Computed values

When TlCdCo2Cl8 in P-1, No. 2 is calculated with r²SCAN+U+rVV10, the sizes of spin moments (with spin-orbit coupling, Co) is 2.67 μB.

When CsTl2WBr8 in P2/m, No. 10 is calculated with r²SCAN+U+rVV10, the sizes of spin moments (with spin-orbit coupling, W) is 1.30 μB.

We ran r²SCAN+U on NaLi3CrSbO6 in C2, No. 5 and found that its sizes of spin moments (with spin-orbit coupling, Cr) is 2.44 μB.

When Tl4Ru2OCl10 in I4/mmm, No. 139 is calculated with r²SCAN+rVV10, the sizes of spin moments (with spin-orbit coupling, Ru) is 0.74 μB.

When Cs4CaPu3O12 in Im-3m, No. 229 is calculated with r²SCAN, the sizes of spin moments (with spin-orbit coupling, Pu) is 1.85 μB and the net spin moment (with spin-orbit coupling) is 5.64 μB per formula unit.

We ran r²SCAN on NaBa4Pu3O12 in C2/m, No. 12 and found that its sizes of spin moments (with spin-orbit coupling, Pu) is 2.49 μB.

We ran r²SCAN on TiWMoCr in F-43m, No. 216 and found that its sizes of spin moments (with spin-orbit coupling, Cr) is 1.76 μB.

When LiCrW2O8 in C2/c, No. 15 is calculated with r²SCAN+U, the sizes of spin moments (with spin-orbit coupling, Cr) is 2.40 μB.

When SrCoPaO5 in C2/c is calculated with r²SCAN+U, the sizes of spin moments (with spin-orbit coupling, Co) is 2.85 μB.

When FeTaSe3 in Cmc21, No. 36 is calculated with r²SCAN+rVV10, the sizes of spin moments (with spin-orbit coupling, Fe) is 2.80 μB.

When FeRh4IrPt2 in P2/m, No. 10 is calculated with r²SCAN, the sizes of spin moments (with spin-orbit coupling, Fe) is 3.31 μB.

When WNi2Rh2 in C2/m, No. 12 is calculated with r²SCAN, the sizes of spin moments (with spin-orbit coupling, Ni) is 0.43 μB, the sizes of spin moments (with spin-orbit coupling, Rh) is 0.20 μB and the net spin moment (with spin-orbit coupling) is 1.18 μB per formula unit.